ordered In0.8Al0.2As in #160 / AM05 / formation energy -0.23 eV per atom
In4Al2As3Sb3 in #156 / r²SCAN+SOC / formation energy -0.30 eV per atom
Pb4MgS3Se2 in #107 / LAK (remark: doubtful: it includes the strain energy of another functional's geometry) / formation energy -0.82 eV per atom
MgZn5O6 in #21 / r²SCAN+D3(BJ)-ATM (remark: doubtful: it includes the strain energy of another functional's geometry) / formation energy -1.84 eV per atom
Li2In in #63 / MACE-MPA-0 (machine-learned potential) / formation energy -0.30 eV per atom
Ti2WRh in #123 / OFR2 / formation energy -0.46 eV per atom
SnCd4SeTe4 in #160 / vdW-DF3-opt1 (remark: doubtful: it includes the strain energy of another functional's geometry) / formation energy -0.32 eV per atom
Sr2ZnO2I2 in #12 / GGA-PBEsol / formation energy -2.10 eV per atom
Ti4ZrV3Ge4 in #121 / r²SCAN / formation energy -0.56 eV per atom
Ba2CdIn in Fm-3m / r²SCAN / formation energy -0.45 eV per atom
CdGa4P4Se in #160 / PET-OMAD-S (machine-learned potential) / formation energy -0.40 eV per atom
La4PdAg3 in #123 / MS2 (remark: doubtful: it includes the strain energy of another functional's geometry) / formation energy -0.33 eV per atom